According to r2SCAN+D3(BJ), Sr2MgCl6 (C2/m) has a volume of 25 Å³/atom.